Computed values

one-shot HSE06 on r2SCAN+rVV10 orbitals and geometries predicts that a free-standing (100) film of 6 cation layers cut from polar orthorhombic (Pca21) Hf0.5Zr0.5O2 (polar axis c, Hf and Zr in alternate planes, 1×2 cell, bare, doped with 1 Zn for Hf and 1 O vacancy per 51 Å² cell, dopants in the outermost cation layer at the face with the lower vacuum level before doping) (remark: not checked against measurements) has a solution energy (taking up wurtzite ZnO and giving off monoclinic HfO2) of -0.083 eV per Zn.
LDA on r2SCAN+rVV10 geometries predicts that a free-standing rutile (P42/mnm) TiO2(110) slab with 6 cation layers (2×1 supercell, non-passivated, 1 Zn_Ti and 1 V_O in each 38 Å² cell, dopants placed in the interior (middle) layers) (remark: not checked against measurements) has a solution energy (taking up wurtzite ZnO and giving off rutile TiO2) of 1.507 eV per Zn and a magnitude of the change on doping in the vacuum-level step of 0.29 eV.